Computed values

surface reaction NH3(ads) + Br(ads) → NH2(ads) + HBr(ads) on Mo(111) | RPBE//rev-vdW-DF2 | transition-state energy relative to the separately adsorbed reactants: 2.05 eV
HfZrO4 (Pc), La on Hf's site next to interstitial H, polar orthorhombic phase, Hf and Zr in alternate (001) planes, charge 0, C1 symmetry, local vibrational mode: the 2nd highest of 2, a bend or wag of H across its bond to O | r2SCAN meta-GGA | KE(defect H)/KE(mode): 0.91 | squared amplitude of the normalised mass-weighted eigenvector on one O atom at a distance of 0.97 Å from the defect H: 0.04
adsorbate-free Ir(111), Br atom (bonded to 3 Ir of the surface) of adsorbed atomic Br, at a coverage of 0.98/nm² | RPBE ΔSCF on r2SCAN+rVV10 geometries (remark: not checked against measurements) | Br 3d5/2 core-electron binding energy shift (ΔCEBE) relative to Br bound to H in an isolated HBr molecule once the adsorbate-free substrate's work function is added: -2.62 eV
the reaction CH3CO* → CH2CO* + H* on Rh(111) | optB88-vdW//rev-vdW-DF2 (remark: the same calculation in rev-vdW-DF2 missed its lab check) | ETS − EIS, with the adsorbed reactant as initial state: 0.86 eV